Calculated properties

[r²SCAN] NaAgAu₂Ti₂O₆ [C2/m, No. 12]: average volume per atom = 12.9 Å3/atom
[HSE06] Mo₂Si₂Te₇ [P312, No. 149]: calculated Eg (direct) = 1.55 eV, calculated E_gap with SO coupling = 1.34 eV